Computed values

Si dangling bond with three Si back-bonds in the near-interface region of Si(001) covered by HfSiO4, 0.5 Å into the Si from interface 2, the lower (001) face of Si against HfSiO4, total charge 0, reaction: Si• + H2 → Si-H + H; r²SCAN+rVV10 (remark: one path at one site in one model; an end point may not be fully relaxed; the same calculation in HSE06 missed its lab check); ΔE of reaction, isolated reactants to isolated products: 1.17 eV
a Ge dangling bond (backed by three Ge) near the interface of GeO2 on Ge(110), 0.8 Å into the Ge from interface 2, total charge 0, reaction: Ge• + H2 → Ge-H + H; r²SCAN+rVV10 (remark: one path at one site in one model; not checked against measurements); ΔE of reaction, isolated reactants to isolated products: 1.59 eV
an As dangling bond (backed by two Ga and one As) near the interface of Al2O3 on As-terminated GaAs(001), 1.2 Å into the GaAs from interface 1, the upper As-terminated (001) face of GaAs against Al2O3, total charge 0, reaction: As• + H2 → As-H + H; HISS (remark: one path at one site in one model; the dangling bond's spin starts on another atom; not checked against measurements); ΔE of reaction, isolated reactants to isolated products: 1.57 eV
•Si≡O_3 centre near the Si(001)/SiO2 interface (model 2), 2.6 Å into the amorphous SiO2 from interface 1, total charge 0, reaction: Si• + HF → Si-F + H; LC-ωPBE (remark: one path at one site in one model; may include a change elsewhere in the stack; not checked against measurements); ΔE of reaction, isolated reactants to isolated products: -1.11 eV
N dangling bond (backed by two Si) near the interface of Si3N4 on the polar faces of Al0.25Ga0.75N, 1.8 Å into the amorphous Si3N4 from interface 2, the N face, (000-1), of Al0.25Ga0.75N against Si3N4, total charge 0, reaction: N• + H2 → N-H + H; r²SCAN (remark: one path at one site in one model; not checked against measurements); ΔE of reaction, isolated reactants to isolated products: 0.01 eV
Ge•(Si₂Ge) dangling bond near the relaxed Si0.5Ge0.5(001)/SiO2 boundary, 0.9 Å into the Si0.5Ge0.5 from interface 1, total charge 0, reaction: Ge• + HF → Ge-F + H; r²SCAN (remark: one path at one site in one model; not checked against measurements); ΔE of reaction, isolated reactants to isolated products: 0.98 eV